Calculated properties

Within r²SCAN, Ra<sub>2</sub>SrWO<sub>6</sub> (C2/m) is found to have an average of the 5 shortest interatomic distances from the Ra site of 2.923 Å.
Within PBEsol, In3Al2P3As2 (Imm2) (-1% biaxial strain in the (001) plane) is found to have an average volume per atom of 24 Å³/atom.
IrAgCu<sub>3</sub> (Cm) (+1.2% biaxial strain in the (001) plane) was studied in r²SCAN, where its min. optical phonon freq. at Γ (imag. as negative) equals 50.48 cm^-1.
Sn<sub>3</sub>TeSe<sub>5</sub> (R3) (-0.75% biaxial strain in the (0001) plane) was studied in DD-r²SCANH, where its computed min. direct gap equals 1.252 eV.